compound, case, theory, remark, result
polar orthorhombic ZrO2 with Ge substituting for 6.25% of the cations, "film orientation (111), biaxial strain +1%, alloy model: one Zr30Ge2O64 SQS, domain state: single, tensor axes: 1 = long axis, 3 = P direction from the fluorite reference", DFT-PBEsol, not checked against measurements, elastic constant C11 274 GPa; elastic constant C22 353 GPa; elastic constant C33 361 GPa; elastic constant C23 125 GPa; elastic constant C13 86 GPa; elastic constant C12 107 GPa
the reaction cyclo[C(CCH3)CCHCHCH]* → cyclo[C(CCH3)CCCHCH]* + H* on Ni/Si-terminated NiSi(111), -, rev-vdW-DF2, this method missed its lab check, activation barrier from the adsorbed reactant 0.77 eV
bare (110)-oriented molybdenum surface, "Cl atom (bonded to Si) of intact adsorbed SiH2Cl2, at a coverage of 0.89/nm²", PBEsol ΔSCF on r2SCAN+rVV10 geometries, "its lab check passed, but had no case like this; at best metastable, as a reacted form is lower", "core-level Cl 2p3/2 binding energy (from the Fermi level, calibrated to one measured line) 199.10 eV"
gaseous SnF(OH)3⁻, "doublet, anion of: fluorotrihydroxotin", ωB97X-D3(BJ), -, lowest Hirshfeld spin population on one hydroxo ligand 0.04; highest Hirshfeld spin population on one hydroxo ligand 0.16